{"compound": "PbGeSi₃", "space_group": "C2/m", "method": "HSE", "computed direct gap E_g,dir [eV]": 0.737}
{"compound": "Na₅CuN₂", "space_group": "I4/mmm", "system": "under uniaxial strain of +1% in the [001] direction", "method": "r²SCAN", "computed electronic band gap [eV]": 0.00}
{"compound": "Mo2VReS8", "space_group": "Imm2", "method": "PET-OMat-S+D3(BJ) (machine-learned potential)", "cell volume per atom [Å³ per atom]": 17.2}
{"compound": "Mn₃FePd₄", "space_group": "P4/mmm", "method": "PET-OMat-S (machine-learned potential)", "remark": "not the ground state", "min. optical phonon freq. at Γ (imag. as negative) [1/cm]": 64.51}